{"compound": "Y2OSeF2", "space_group": "R-3m, No. 166", "method": "r2SCAN+rVV10", "hole eff. mass (directional harmonic avg.) [mₑ]": 0.700}
{"compound": "Rb2PbZnF6", "space_group": "Fm-3m, No. 225", "system": "under 7.5 GPa", "method": "PBEsol", "remark": "without LO-TO splitting", "highest-frequency Γ mode without LO–TO splitting [1/cm]": 558}
{"compound": "Sr4SnTe5", "space_group": "I4/mmm", "system": "+0.75% uniaxial strain along [001]", "method": "SG4", "strain energy per atom [meV/atom]": 0.510, "uniaxial stress σ (positive in tension) [GPa]": 0.648}
{"compound": "W2AgRh", "space_group": "Pmm2, No. 25", "method": "PBEsol+DMFT", "calculated band-gap energy [eV]": 0.00}
{"compound": "PtPdNi2", "space_group": "Cmmm", "method": "r2SCAN", "DOS within ~0.4 eV of EF [states/eV per atom]": 0.995, "spin polarization near EF [%]": -62.29, "largest local spin magnetic moment μ_spin [μB]": 0.937}
{"compound": "LiFeF6", "space_group": "P312, No. 149", "method": "HSE06", "V/N [Å³ per atom]": 11.5}
{"compound": "La3PS2", "space_group": "Immm, No. 71", "method": "HSE06", "DOS within ~0.2 eV of EF [states/eV per atom]": 0.340, "G_VRH [GPa]": 48.17, "modulus of elasticity (Hill average) [GPa]": 121.0, "polycrystalline Poisson's ratio ν (Hill average)": 0.256, "longitudinal wave speed cL in a polycrystal [km/s]": 5.191, "vt (polycrystal) [km/s]": 2.971}
{"compound": "TiTaC2", "space_group": "R3m", "method": "SevenNet-0 (machine-learned potential)", "remark": "without LO-TO splitting", "highest-frequency Γ mode without LO–TO splitting [1/cm]": 661}
{"compound": "VMo", "space_group": "Pm-3m, No. 221", "method": "HSE06", "V/N [Å³ per atom]": 14.1}
{"compound": "Hg3ZnSe4", "space_group": "R3m, No. 160", "system": "(11-20) in-plane biaxial strain of +2%, no out-of-plane cell relaxation", "method": "PBEsol", "remark": "without LO-TO splitting", "highest-frequency Γ mode without LO–TO splitting [1/cm]": 200}
{"compound": "W2Nb4C5Si", "space_group": "P3m1, No. 156", "method": "PET-OMat-S (machine-learned potential)", "C44 [GPa]": 109.2, "polycrystalline Poisson's ratio ν (Hill average)": 0.299, "longitudinal wave speed cL in a polycrystal [km/s]": 6.748, "vt (polycrystal) [km/s]": 3.611, "Debye temperature from elastic wave velocities [K]": 523.2}
{"compound": "Ruddlesden-Popper barium orthostannate", "space_group": "I4/mmm, No. 139", "system": "(001) biaxial strain, ε = -1.6%", "method": "TM", "calculated lowest direct bandgap [eV]": 3.318}
{"compound": "Al4P2AsSb", "space_group": "Amm2", "system": "-1.5% biaxial strain in the (001) plane", "method": "r2SCAN", "unit-cell edge length a [angstrom]": 3.967, "cell parameter along the b axis [angstrom]": 7.940, "c [angstrom]": 11.57, "ρ_calc [g/cm³]": 3.341, "mean distance to the closest neighbouring atom [angstrom]": 2.417, "minimum first-shell distance around As [angstrom]": 2.454}
{"compound": "In2Al2PAs3", "space_group": "P3m1, No. 156", "system": "(10-10) in-plane biaxial strain of +2.4%, no out-of-plane cell relaxation", "method": "r2SCAN", "lowest optical-branch frequency at the BZ center (negative for an imaginary mode) [1/cm]": 44.73}
{"compound": "Cr3Si", "space_group": "Pm-3n", "system": "-2.4% biaxial strain in the (110) plane", "method": "rSCAN", "DOS within ~0.2 eV of EF [states/eV per atom]": 0.635}
{"compound": "Zn2Si", "space_group": "Fm-3m, No. 225", "method": "HISS", "maximum phonon frequency at Γ (simulation cell) [1/cm]": 317.2}
{"compound": "B3P2Sb", "space_group": "Imm2, No. 44", "method": "PBEsol", "remark": "doubtful", "direction-averaged optical dielectric constant": 10.48, "polarization-averaged long-wavelength refractive index": 3.238}
{"compound": "Cu2CdTiS2Se2", "space_group": "Fmm2", "method": "r2SCAN+rVV10", "ΔEf [eV per atom]": -0.79}
{"compound": "Al3NP2", "space_group": "P3m1, No. 156", "system": "(0001) biaxial strain, ε = -1%", "method": "B3PW91", "calculated band-gap energy [eV]": 1.28}
{"compound": "Al2GeSe", "space_group": "I-42d", "system": "+3% biaxial strain in the (001) plane, other dimensions held", "method": "DD-RSH-CAM", "calculated band-gap energy [eV]": 1.85}
{"compound": "Ba2Cu2HfSeS4", "space_group": "C2/m, No. 12", "method": "MACE-MPA-0 (machine-learned potential)", "vt (polycrystal) [km/s]": 2.145, "Debye temperature from elastic wave velocities [K]": 247.8}
{"compound": "Rb5NaO2Te", "space_group": "P4/mmm, No. 123", "method": "HSE06", "remark": "without LO-TO splitting", "highest-frequency Γ mode without LO–TO splitting [1/cm]": 426}
{"compound": "V3S2Se3Te", "space_group": "Cm, No. 8", "method": "rVV10", "DOS within ~0.4 eV of EF [states/eV per atom]": 0.508, "spin polarization near EF [%]": -31.95, "largest local spin magnetic moment μ_spin [μB]": 0.785}
{"compound": "CdHg2Zn2Se5", "space_group": "R3m, No. 160", "system": "(0001) biaxial strain, ε = +1.2%", "method": "r2SCAN", "lowest optical-branch frequency at the BZ center (negative for an imaginary mode) [1/cm]": 18.05}